First-principles data

Ga2Cu2Eu [P4/nmm]
functional: HSE06
lowest optical phonon at the zone centre (negative if imaginary): 37.09 cm⁻¹

Al4Cu3Ru [P4/mmm]
functional: HSE12s
lowest optical phonon at the zone centre (negative if imaginary): 82.98 cm⁻¹